* (001)-oriented AlGaHf surface (P4/nmm), film 7.0 angstroms in thickness: HSE06 vacuum work function 4.1 eV
* V8Au (I4/mmm), (110) surface, 18.8 Å film: HISS vacuum work function 4.6 eV